Simulation summary

nitrided Si(001)/SiO₂ stack, added N atom (bonded to 3 Si at 1.70 to 1.93 Å; 0.6 Å into the Si from the interface) at a regular Si-Si bond with added N (charge -1; 1.0 Å into the Si from the interface) in a stack / r2SCAN ΔSCF on HSE06 geometries (remark: atoms' shifts narrowly missed their lab check; one small model of the interface) / core-level N 1s binding energy (from the valence band maximum of Si, calibrated to one measured line): 395.81 eV
monoclinic ZrO2 in P21/c, Sr on Zr's site next to Ta on Zr's site, charge -2, spin 1/2, about C1 symmetry, nucleus: O with 1 Ta at 1.95 Å, 1 Zr at 1.98 Å and 1 Sr at 2.29 Å, 1.95 Å from the atom with the most spin / HSE06 / isotropic ¹⁷O hyperfine coupling a: 1.94 MHz / axial ¹⁷O hyperfine coupling b (A∥ = a + 2b): -1.65 MHz / quadrupole coupling eQVzz/h of ¹⁷O: 2.35 MHz / field-gradient asymmetry η: 0.39 / net spin on the atom (in its Voronoi cell): 0.013 electrons / net p spin on the atom (in its PAW sphere): -0.005 electrons